| formula | space group | system | theory | result |
|---|---|---|---|---|
| PtSiO₄ | No. 109 | - | HSE06 | formation energy -1.57 eV per atom |
| ScOs₂BC₂ | No. 194 | (101̄2) surface plane | r²SCAN | work function 4.48 eV |
| Sr₃LaScN₄ | No. 2 | - | r²SCAN | volume 19.3 Å³ per atom |
| Ti3Nb2Sb | P3c1 | - | r²SCAN | formation energy -0.29 eV per atom |